Calculated properties

r2SCAN+SOC gives a neutral vacant Pd site in cubic In1 Pd2 Zn1 [#225] (32-atom cell) a mean density of states in a window of roughly ±0.4 eV centred on EF of 0.312 states/eV per atom.
PBEsol+DMFT gives the tetragonal Al2 Mn1 Ti1(110) surface [#123] (7.8 Å film) a largest lasting magnetic moment of any d shell in the paramagnetic regime of 3.379 Bohr magnetons and a largest instantaneous d-shell magnetic moment of 3.546 Bohr magnetons.
PBEsol predicts that monoclinic Cu5 Pd1 Zn6 [#12] has an a-axis length of 3.816 Å, a unit-cell edge length b of 11.44 Å and a cell parameter along the c axis of 6.921 Å.
r2SCAN gives a neutral vacant Ta site in a sheet of Se6 Ta1 Zr2 (36-atom cell) a mean density of states in a window of roughly ±0.4 eV centred on EF of 0.219 states/eV per atom.
r2SCAN gives the orthorhombic Cd1 Hg2 S3(100) surface [#44] (4.1 Å film) an electron affinity of 4.14 eV.
PBEsol predicts that hexagonal As2 O6 Sr1 [#193] has a formation energy of -1.87 eV per atom.
HSE06 predicts that the trigonal Pb6 S1 Te5(10-10) surface [#164] (3.9 Å film) has an ionisation energy of 4.76 eV.
PET-OMAD-S (machine-learned potential) gives hexagonal Ge2 P1 Ti3 Zr3 [#189] an elastic stiffness constant C44 of 90.44 GPa, a Poisson's ratio (Voigt–Reuss–Hill average) of 0.259, an isotropic aggregate VP of 5.881 km s⁻¹, an aggregate shear-wave velocity VS of 3.353 km s⁻¹ and a θD from elastic constants of 430.5 K.
HSE06 predicts that the orthorhombic ordered Si0.5Ge0.5(010) surface [#69] (14.3 Å film, hydrogen-capped) has a slab thickness between the outermost non-H nuclei of 12.89 Å and a smallest separation between two non-hydrogen atoms of 2.357 Å.
r2SCAN gives a Mn dopant on a Ni site in rhombohedral Ga4 Ni1 Pd3 [#146] (1 in 4) a mean density of states in a window of roughly ±0.4 eV centred on EF of 0.250 states/eV per atom, a spin polarization ratio near the Fermi energy of -6.17 %, a net magnetic moment of the simulation cell (spin only) of 4.603 Bohr magnetons and a highest spin magnetic moment among all atomic sites of 4.090 Bohr magnetons.
r2SCAN gives the (100) surface of YScSb [P4/nmm] (8.6 Å film) a WF of 3.52 eV.
PET-OMAD-S (machine-learned potential) predicts that monoclinic Al2 In1 P3 [#9] has a formation energy of -0.44 eV per atom.
HSE06 predicts that the tetragonal Ag9 Cu1(101) surface [#83] (13.5 Å film) has a WF of 4.01 eV.
PBEsol gives monoclinic Br2 Cl2 I2 Rb2 Te1 [#12] a mean atomic volume of 35.7 Å3/atom.
r2SCAN predicts that tetragonal Fe4 Ga2 In1 Mg1 Ru8 [#139] has a mean density of states in a window of roughly ±0.4 eV centred on EF of 0.782 states/eV per atom, a spin polarization ratio near the Fermi energy of 50.98 % and a highest spin magnetic moment among all atomic sites of 3.080 Bohr magnetons.
LDA predicts that rhombohedral C1 Ge3 Si6 [#160] has a mean density of states in a window of roughly ±0.2 eV centred on EF of 0.082 states/eV per atom.
HSE06 gives the tetragonal Ca1 Ge2 Pt1 Si1(100) surface [#107] (8.7 Å film) (remark: doubtful: it includes the strain energy of another functional's geometry) a surface formation energy of 0.82 J/m².
r2SCAN predicts that a neutral vacant Nb site in cubic Co6 Nb1 Ti1 [#225] (32-atom cell) has an average outward movement of the atoms coordinating the defect site of -0.108 Å and a maximum atomic displacement in the host lattice of 0.108 Å.
PET-OMat-S+D3(BJ) (machine-learned potential) gives HfS2Br2 [C2/m] a Voigt–Reuss–Hill shear modulus of 13.36 GPa, an E_Hill of 33.54 GPa and a Poisson's ratio (Voigt–Reuss–Hill average) of 0.256.
r2SCAN+rVV10 predicts that a 2D slab of monoclinic Cl6 Mg2 Mn1 [#12] (1 layer) has a total magnetic moment per atom of 0.56 Bohr magnetons per atom.
HSE06 gives the orthorhombic Ge1 Nb2 Ni2 Si1(010) surface [#26] (14.2 Å film) (remark: doubtful: it includes the strain energy of another functional's geometry) a surface formation energy of 2.61 J/m².
SevenNet-l3i5 (machine-learned potential) predicts that monoclinic Al2 Cu4 Ga1 In1 O8 [#12] has a Voigt–Reuss–Hill shear modulus of 58.07 GPa, an E_Hill of 154.9 GPa, a maximum phonon frequency at Γ (simulation cell) of 713.4 cm-1, a mixing energy relative to Cu2AlGaO4 and Cu2AlInO4 in the P2/m structure of 14.04 meV per atom, a Poisson's ratio (Voigt–Reuss–Hill average) of 0.334 and an isotropic aggregate VP of 6.439 km s⁻¹.
PBEsol predicts that tetragonal La2 Po1 Te1 [#123] has a mean atomic volume of 33.8 Å3/atom.
HSE06 predicts that the orthorhombic Rh1 V1(100) surface [#65] (11.5 Å film) (remark: doubtful: it includes the strain energy of another functional's geometry) has a surface formation energy of 3.26 J/m².
r2SCAN predicts that the orthorhombic Ni1 Ru6 Ta5(001) surface [#71] (6.4 Å film) has a surface formation energy of 2.81 J/m².
PBEsol gives trigonal Co5 Rh1 Ru2 [#156] (remark: doubtful) an a-axis length of 2.588 Å and a cell parameter along the c axis of 16.11 Å.
r2SCAN predicts that monoclinic Nb2 O12 Y5 [#12] has a formation energy of -3.65 eV per atom.
r2SCAN+rVV10 gives hexagonal nickel dioxide (NiO2) [#186] a mean atomic volume of 9.6 Å3/atom.
mBEEF predicts that a neutral Cs vacancy in CsTaP2O8 [C2/m] (48-atom cell) has a highest spin magnetic moment among all atomic sites of 0.084 Bohr magnetons.
MS-PBEl gives Zr3PtCu2Al3 [P31m] a mean density of states in a window of roughly ±0.4 eV centred on EF of 0.533 states/eV per atom.
r2SCAN predicts that Ba2P7Br [P21/m] has a calculated widest band gap in the vicinity of the Fermi level of 1.851 eV and a calculated electronic gap between occupied and empty levels of 1.851 eV.
HSE06 gives triclinic Mo2 Os1 Te4 [#2] a mean atomic volume of 25.6 Å3/atom.